Compound	Symmetry	Case	Method	Remark	Result
C18H10Br2N2	P21/c, no. 14	-	HISS	-	calculated band-gap energy 3.2 eV
HfZr6In	Amm2, no. 38	uniaxially strained by +0.8% along [001]	hybrid DFT (HSE06)	-	V/N 23 A^3/atom
BaNiBi2	Cmcm, no. 63	-	DFT (r2SCAN)	doubtful: it includes the strain energy of another functional's geometry	formation energy per atom -0.5 eV per atom
B6As5Sb	Pm, no. 6	under biaxial strain of -3% in the (100) plane	sX-LDA	-	calculated band-gap energy 0.8 eV
Sc6O3N2	C2/m	-	DFT (r2SCAN)	-	formation energy per atom -2.6 eV per atom
Y6Ir3CoNi2Zn3	Imm2, no. 44	uniaxially strained by -2.25% along [001]	DFT-PBEsol	-	density of electronic states g(E) within roughly 0.4 eV on either side of the Fermi level 0.686 states/eV per atom; ΔE vs. the undeformed cell 3.545 meV/atom; uniaxial tensile stress (negative in compression) -2.633 GPa
Sr2LuBiO6	C2/m	-	DFT-PBEsol	without LO-TO splitting	highest Γ-point phonon frequency 660 cm⁻¹
MoMn3Pd12	P4/mmm, no. 123	at p = 1.5 GPa	PET-OMat-S (machine-learned potential)	-	V/N 15 A^3/atom
CS14	R-3m, no. 166	-	DFT (LDA)	-	hole effective mass mh* harmonically averaged over directions 3.102 mₑ
Pd4Ir4Si3Ge	I4mm	-	DFT-PBEsol	-	formation energy per atom -0.5 eV per atom
Mo2NbSnS8	Amm2, no. 38	-2.4% axial strain along [001] at fixed cross-section	rVV10	-	calculated band-gap energy 0.0 eV
Hf2TiVO8	Pmm2, no. 25	-	DFT (r2SCAN)	-	V/N 12 A^3/atom
NpIr2Ge2	I4/mmm, no. 139	-	r2SCAN+SOC	-	magnetic moment per atom 0.8 μB/atom
PuPt2	Fd-3m	-	DFT (LDA)	doubtful: the average over energy may be far from the value at the Fermi level itself, and can even change the other way	density of electronic states g(E) within roughly 0.2 eV on either side of the Fermi level 2.612 states/eV per atom
AsOF	P21, no. 4	-	MS-B86bl	-	hole effective mass mh* harmonically averaged over directions 1.764 mₑ
LaCdIn2Al4	P4/mmm, no. 123	uniaxially strained by +3% along [110]	WC	-	density of electronic states g(E) within roughly 0.2 eV on either side of the Fermi level 0.384 states/eV per atom